Simulation summary

ring-to-chain isomerization of adsorbed C6 on Rh(111), chain-C6: a chain of bare carbon atoms, ring-C6: a ring of bare carbon atoms by harmonic transition-state theory on RPBE//rev-vdW-DF2 → base-10 logarithm of the forward reaction rate constant in s⁻¹ at 200 °C 1.9, base-10 logarithm of the forward reaction rate constant in s⁻¹ at 300 °C 4.0, base-10 logarithm of the forward reaction rate constant in s⁻¹ at 400 °C 5.5, log10(k<sub>rev</sub>/s⁻¹) at 300 °C -2.5
reaction Ti(CH3)(Cp)* → Ti(Cp)* + CH3* on Si-terminated C54-TiSi2(111) by harmonic transition-state theory on r2SCAN+rVV10//rev-vdW-DF2 (remark: the same calculation in rev-vdW-DF2 missed its lab check on barriers) → base-10 logarithm of the forward reaction rate constant in s⁻¹ at 200 °C 11.3, base-10 logarithm of the forward reaction rate constant in s⁻¹ at 300 °C 11.6, base-10 logarithm of the forward reaction rate constant in s⁻¹ at 400 °C 11.8, log10 of the backward rate constant in site⁻¹ s⁻¹ at 300 °C and unit coverages 0.7
CH<sub>3</sub>CH* + O* → CH<sub>2</sub>CH* + OH* on Mo(110) by harmonic transition-state theory on r2SCAN+rVV10//rev-vdW-DF2 (remark: the same calculation in rev-vdW-DF2 missed its lab check on barriers) → log10(k<sub>f</sub>/s⁻¹) at 200 °C, per site at unit coverages -0.7, log10(k<sub>f</sub>/s⁻¹) at 300 °C, per site at unit coverages 1.7, log10(k<sub>f</sub>/s⁻¹) at 400 °C, per site at unit coverages 3.3, log10 of the backward rate constant in site⁻¹ s⁻¹ at 300 °C and unit coverages 5.1
the reaction Al(N(CH3)2)3F* → Al(N(CH3)2)2F* + N(CH3)2* on Al/Ir-terminated IrAl(110) by harmonic transition-state theory on optB88-vdW//rev-vdW-DF2 (remark: the same calculation in rev-vdW-DF2 missed its lab check on barriers) → base-10 logarithm of the forward reaction rate constant in s⁻¹ at 200 °C 9.7, base-10 logarithm of the forward reaction rate constant in s⁻¹ at 300 °C 10.3, base-10 logarithm of the forward reaction rate constant in s⁻¹ at 400 °C 10.7, log10 of the backward rate constant in site⁻¹ s⁻¹ at 300 °C and unit coverages 4.8
the reaction SiH3N(C(CH3)(NCH(CH3)2))(CH(CH3)2)* → iPr-amd* + SiH3* on Si-terminated NiSi2(111), iPr-amd: N,N'-diisopropylacetamidinate by harmonic transition-state theory on rev-vdW-DF2 (remark: this method missed its lab check on barriers) → base-10 logarithm of the forward reaction rate constant in s⁻¹ at 200 °C 7.5, base-10 logarithm of the forward reaction rate constant in s⁻¹ at 300 °C 8.1, base-10 logarithm of the forward reaction rate constant in s⁻¹ at 400 °C 8.5, log10 of the backward rate constant in site⁻¹ s⁻¹ at 300 °C and unit coverages -1.3, log10 of the reactive sticking probability at 300 °C -4.9
the reaction CH3I* → CH3* + I* on Al/Rh-terminated RhAl(110) by harmonic transition-state theory on RPBE//rev-vdW-DF2 → base-10 logarithm of the forward reaction rate constant in s⁻¹ at 200 °C 5.0, base-10 logarithm of the forward reaction rate constant in s⁻¹ at 300 °C 6.4, base-10 logarithm of the forward reaction rate constant in s⁻¹ at 400 °C 7.4, log10 of the backward rate constant in site⁻¹ s⁻¹ at 300 °C and unit coverages -1.6, log10 of the reactive sticking probability at 300 °C -6.9
Ti(NH<sub>2</sub>)Br<sub>4</sub>* dissociation to Ti(NH)Br<sub>4</sub>* + H* on the TiN(100) surface exposing both N and Ti by harmonic transition-state theory on rev-vdW-DF2 (remark: this method missed its lab check on barriers) → base-10 logarithm of the forward reaction rate constant in s⁻¹ at 200 °C 0.8, base-10 logarithm of the forward reaction rate constant in s⁻¹ at 300 °C 2.9, base-10 logarithm of the forward reaction rate constant in s⁻¹ at 400 °C 4.4, log10 of the backward rate constant in site⁻¹ s⁻¹ at 300 °C and unit coverages 8.4
CH<sub>3</sub>CH<sub>2</sub>C* dissociation to CH<sub>3</sub>CHC* + H* at the (211) surface of iridium by harmonic transition-state theory on RPBE//rev-vdW-DF2 → base-10 logarithm of the forward reaction rate constant in s⁻¹ at 200 °C 7.6, base-10 logarithm of the forward reaction rate constant in s⁻¹ at 300 °C 8.5, base-10 logarithm of the forward reaction rate constant in s⁻¹ at 400 °C 9.1, log10 of the backward rate constant in site⁻¹ s⁻¹ at 300 °C and unit coverages 6.4
reaction Co(tmeda)* → Co(CH3N(CH3)CH2CHN(CH3)CH3)* + H* on Co(0001), tmeda: tetramethylethylenediamine by harmonic transition-state theory on rev-vdW-DF2 (remark: this method missed its lab check on barriers; the barrier may be too low, as DFT didn't follow the whole path) → base-10 logarithm of the forward reaction rate constant in s⁻¹ at 200 °C -0.5, base-10 logarithm of the forward reaction rate constant in s⁻¹ at 300 °C 2.0, base-10 logarithm of the forward reaction rate constant in s⁻¹ at 400 °C 3.7, log10 of the backward rate constant in site⁻¹ s⁻¹ at 300 °C and unit coverages 5.0
the reaction SiH2CH3* → SiHCH3* + H* on Ru(0001) by harmonic transition-state theory on rev-vdW-DF2 (remark: this method missed its lab check on barriers; a bond is so stretched that an adsorbate may be little more than its pieces) → base-10 logarithm of the forward reaction rate constant in s⁻¹ at 200 °C 11.5, base-10 logarithm of the forward reaction rate constant in s⁻¹ at 300 °C 11.8, base-10 logarithm of the forward reaction rate constant in s⁻¹ at 400 °C 12.0, log10 of the backward rate constant in site⁻¹ s⁻¹ at 300 °C and unit coverages 10.7
reaction Al(dmap)I2* → AlI2* + dmap* on Al-terminated θ-CuAl2(001), dmap: 1-dimethylamino-2-propoxide by harmonic transition-state theory on optB88-vdW//rev-vdW-DF2 (remark: the same calculation in rev-vdW-DF2 missed its lab check on barriers; DFT didn't follow the whole path) → base-10 logarithm of the forward reaction rate constant in s⁻¹ at 200 °C 1.0, base-10 logarithm of the forward reaction rate constant in s⁻¹ at 300 °C 3.2, base-10 logarithm of the forward reaction rate constant in s⁻¹ at 400 °C 4.7, log10 of the backward rate constant in site⁻¹ s⁻¹ at 300 °C and unit coverages 3.9, log10 of the reactive sticking probability at 300 °C 0.0
reaction AlH(N(CH3)2)* → Al(N(CH3)2)* + H* on Al-terminated Al3Ti(110) by harmonic transition-state theory on RPBE//rev-vdW-DF2 → base-10 logarithm of the forward reaction rate constant in s⁻¹ at 200 °C 4.6, base-10 logarithm of the forward reaction rate constant in s⁻¹ at 300 °C 6.0, base-10 logarithm of the forward reaction rate constant in s⁻¹ at 400 °C 7.1, log10 of the backward rate constant in site⁻¹ s⁻¹ at 300 °C and unit coverages 11.2
dissociation of adsorbed cyclo[CH(SiH<sub>2</sub>)CHCHCHCH] into adsorbed Cp and adsorbed SiH<sub>2</sub> on Ru/Si-terminated CsCl-type RuSi(110) by harmonic transition-state theory on RPBE//rev-vdW-DF2 → base-10 logarithm of the forward reaction rate constant in s⁻¹ at 200 °C 6.8, base-10 logarithm of the forward reaction rate constant in s⁻¹ at 300 °C 8.1, base-10 logarithm of the forward reaction rate constant in s⁻¹ at 400 °C 9.1, log10 of the backward rate constant in site⁻¹ s⁻¹ at 300 °C and unit coverages 11.6
decomposition of CH<sub>2</sub>CHC* into CHCHC* and H* over the Mo/Si-terminated (110) facet of MoSi<sub>2</sub> in its tetragonal phase by harmonic transition-state theory on RPBE//rev-vdW-DF2 → base-10 logarithm of the forward reaction rate constant in s⁻¹ at 200 °C 1.6, base-10 logarithm of the forward reaction rate constant in s⁻¹ at 300 °C 3.6, base-10 logarithm of the forward reaction rate constant in s⁻¹ at 400 °C 5.0, log10 of the backward rate constant in site⁻¹ s⁻¹ at 300 °C and unit coverages 4.6
WO* → W* + O* on W(110) by harmonic transition-state theory on r2SCAN+rVV10//rev-vdW-DF2 (remark: the same calculation in rev-vdW-DF2 missed its lab check on barriers) → base-10 logarithm of the forward reaction rate constant in s⁻¹ at 200 °C 4.9, base-10 logarithm of the forward reaction rate constant in s⁻¹ at 300 °C 6.3, base-10 logarithm of the forward reaction rate constant in s⁻¹ at 400 °C 7.2, log10 of the backward rate constant in site⁻¹ s⁻¹ at 300 °C and unit coverages 0.1
the reaction SiCl3CH2CHCH2* → CH2CHCH2* + SiCl3* on Ni-terminated δ-Ni2Si(100) (axes b < a < c) by harmonic transition-state theory on RPBE//rev-vdW-DF2 → base-10 logarithm of the forward reaction rate constant in s⁻¹ at 200 °C -3.2, base-10 logarithm of the forward reaction rate constant in s⁻¹ at 300 °C -0.3, base-10 logarithm of the forward reaction rate constant in s⁻¹ at 400 °C 1.8, log10 of the backward rate constant in site⁻¹ s⁻¹ at 300 °C and unit coverages -6.5, log10 of the reactive sticking probability at 300 °C -16.2
the reaction Co(EtCp)* + H* → Co* + EtCpH* on Si-terminated CoSi2(111), EtCpH: 1-ethylcyclopentadiene by harmonic transition-state theory on optB88-vdW//rev-vdW-DF2 (remark: the same calculation in rev-vdW-DF2 missed its lab check on barriers; the saddle is only one stage's, and another may be higher; DFT didn't follow the whole path; the saddle is mainly another motion than the bond's breaking) → log10(k<sub>f</sub>/s⁻¹) at 200 °C, per site at unit coverages -6.0, log10(k<sub>f</sub>/s⁻¹) at 300 °C, per site at unit coverages -2.6, log10(k<sub>f</sub>/s⁻¹) at 400 °C, per site at unit coverages -0.3, log10 of the backward rate constant in site⁻¹ s⁻¹ at 300 °C and unit coverages 8.2
CH<sub>3</sub>NH<sub>2</sub>* → CH<sub>3</sub>* + NH<sub>2</sub>* on Si-terminated PtSi(011) (lattice parameters b < a < c) by harmonic transition-state theory on rev-vdW-DF2 (remark: this method missed its lab check on barriers) → base-10 logarithm of the forward reaction rate constant in s⁻¹ at 200 °C -3.5, base-10 logarithm of the forward reaction rate constant in s⁻¹ at 300 °C -0.5, base-10 logarithm of the forward reaction rate constant in s⁻¹ at 400 °C 1.6, log10 of the backward rate constant in site⁻¹ s⁻¹ at 300 °C and unit coverages -13.6, log10 of the reactive sticking probability at 300 °C -4.9
reaction SiHCl2* → SiHCl* + Cl* on Si-terminated ZrSi2(021) (axes c < a < b) by harmonic transition-state theory on RPBE//rev-vdW-DF2 → base-10 logarithm of the forward reaction rate constant in s⁻¹ at 200 °C 6.6, base-10 logarithm of the forward reaction rate constant in s⁻¹ at 300 °C 7.6, base-10 logarithm of the forward reaction rate constant in s⁻¹ at 400 °C 8.3, log10 of the backward rate constant in site⁻¹ s⁻¹ at 300 °C and unit coverages 2.9
step in which adsorbed MoBr<sub>4</sub> and adsorbed SiH<sub>3</sub> react to give adsorbed MoBr<sub>3</sub> and adsorbed SiH<sub>3</sub>Br on Si-terminated Mo<sub>3</sub>Si(110) by harmonic transition-state theory on optB88-vdW//rev-vdW-DF2 (remark: the same calculation in rev-vdW-DF2 missed its lab check on barriers; only an estimate, as no saddle converged) → log10(k<sub>f</sub>/s⁻¹) at 200 °C, per site at unit coverages 3.6, log10(k<sub>f</sub>/s⁻¹) at 300 °C, per site at unit coverages 5.3, log10(k<sub>f</sub>/s⁻¹) at 400 °C, per site at unit coverages 6.5, log10 of the backward rate constant in site⁻¹ s⁻¹ at 300 °C and unit coverages 0.8
C<sub>2</sub>H<sub>4</sub>* dissociation to CH<sub>2</sub>CH* + H* on the Al<sub>3</sub>Sc(111) surface exposing both Al and Sc by harmonic transition-state theory on optB88-vdW//rev-vdW-DF2 (remark: the same calculation in rev-vdW-DF2 missed its lab check on barriers) → base-10 logarithm of the forward reaction rate constant in s⁻¹ at 200 °C 3.5, base-10 logarithm of the forward reaction rate constant in s⁻¹ at 300 °C 5.2, base-10 logarithm of the forward reaction rate constant in s⁻¹ at 400 °C 6.4, log10 of the backward rate constant in site⁻¹ s⁻¹ at 300 °C and unit coverages 5.5, log10 of the reactive sticking probability at 300 °C -3.3
Langmuir–Hinshelwood reaction between NH<sub>3</sub>* and Cl* giving NH<sub>2</sub>* and HCl* on Mo/N-terminated beta-Mo<sub>2</sub>N(001) by harmonic transition-state theory on optB88-vdW//rev-vdW-DF2 (remark: the same calculation in rev-vdW-DF2 missed its lab check on barriers; the program warned about an electronic state) → log10(k<sub>f</sub>/s⁻¹) at 200 °C, per site at unit coverages -5.4, log10(k<sub>f</sub>/s⁻¹) at 300 °C, per site at unit coverages -2.4, log10(k<sub>f</sub>/s⁻¹) at 400 °C, per site at unit coverages -0.3
reaction BOCH(CH2N(CH3)2)(CH3)* → dmap* + B* on Cu(111), dmap: 1-dimethylamino-2-propoxide by harmonic transition-state theory on RPBE//rev-vdW-DF2 → base-10 logarithm of the forward reaction rate constant in s⁻¹ at 200 °C -19.6, base-10 logarithm of the forward reaction rate constant in s⁻¹ at 300 °C -14.0, base-10 logarithm of the forward reaction rate constant in s⁻¹ at 400 °C -10.0, log10 of the backward rate constant in site⁻¹ s⁻¹ at 300 °C and unit coverages 7.5
dissociation of adsorbed SiH<sub>4</sub> into SiH<sub>3</sub>* and H* on Si-terminated NbSi<sub>2</sub>(10-12) by harmonic transition-state theory on optB88-vdW//rev-vdW-DF2 (remark: the same calculation in rev-vdW-DF2 missed its lab check on barriers) → base-10 logarithm of the forward reaction rate constant in s⁻¹ at 200 °C 13.0, base-10 logarithm of the forward reaction rate constant in s⁻¹ at 300 °C 13.0, base-10 logarithm of the forward reaction rate constant in s⁻¹ at 400 °C 13.1, log10 of the backward rate constant in site⁻¹ s⁻¹ at 300 °C and unit coverages 7.8, log10 of the reactive sticking probability at 300 °C 0.0